DFT results

Task: estimate the PET-OMat-S (machine-learned potential) result for Ti2MnPd2CoAl2 in P-4m2, tetragonal.
Answer: formation enthalpy -0.58 eV atom⁻¹